Simulation summary

compound & symmetry & system & functional & remark & maximum magnetic moment per atomic site [μ_B] & minimum local magnetic moment (negative if antiparallel to the largest) [μ_B] & Σμ_i over all atoms in the 9-atom cell [μ_B] \\
\hline
molybdenum monophosphide & P$\bar{6}$m2 & freestanding 0.65 nm thick membrane with (11$\bar{2}$0) surface orientation, made, 4 layers of atoms, upper face decorated with ordered nitrogen adatoms at an areal density of 5.6 nm⁻² & RPBE on rescaled r2SCAN geometries & functionals differ widely on its moments & 0.20 & -0.03 & 0.21 \\